* lithium silver fluoride Li2AgF3 (space group P-3m1), at 4.5 GPa: r2SCAN meta-GGA lowest photon energy hν with α ≥ 10 μm⁻¹ 4.391 eV, reflectance R at λ = 589 nm 7.385 %, 589 nm refractive index 1.746, extinction coefficient at 589 nm 0.000, 193 nm refractive index 1.644, extinction coefficient at 193 nm 0.696
* vanadium nickel silicide VNi2Si2 (space group I4/mmm): TM mean atomic volume 12.1 Å^3/atom